Calculated properties

the reaction CH3CH2OH* → CH2CH2OH* + H* on Ir(111) precovered with 1.9 (MeCp) per nm², 1.61 nm² cell; r²SCAN+rVV10//rev-vdW-DF2 (remark: the same calculation in rev-vdW-DF2 missed its lab check on clean surfaces' barriers; it binds differently on the clean surface; the clean surface's cell may differ in width); energy of the transition state less that on the clean surface, both relative to the gas: 0.40 eV
decomposition of CH3CH2I* to C2H5* + I* on the (0001) surface of ruthenium precovered with ethylbenzene at 1.3 molecules per square nanometer, 1.59 nm² cell, PhEt: ethylbenzene; optB88-vdW//rev-vdW-DF2 (remark: the same calculation in rev-vdW-DF2 missed its lab check on clean surfaces' barriers; the clean surface's cell may differ in width); energy of the transition state less that on the clean surface, both relative to the gas: 0.43 eV
dissociation of adsorbed H2O into adsorbed OH and H on (CH3)3CN-precovered Mo(321) (3.0 (CH3)3CN per nm²), slab cell with a surface area of 1.67 nm²; rev-vdW-DF2 (remark: this method missed its lab check on clean surfaces' barriers; the layer has a lower arrangement that the search missed; counts from the reactant's rearranged layer; the top may be too high, as its layer is in a higher form than the reactant's; the search may have missed a lower arrangement of the layer; the clean surface's cell may differ in width); energy of the transition state less that on the clean surface, both relative to the gas: 0.10 eV
dissociation of adsorbed (CH3)2NNH2 into adsorbed CH3N(CH2)NH2 and H on NH-precovered Rh(111) (7.9 NH per nm²), slab cell with a surface area of 1.01 nm²; optB88-vdW//rev-vdW-DF2 (remark: the same calculation in rev-vdW-DF2 missed its lab check on clean surfaces' barriers; the barrier may be too high, as the path starts above the reactants' lowest state; it binds differently on the clean surface); energy of the transition state less that on the clean surface, both relative to the gas: 1.61 eV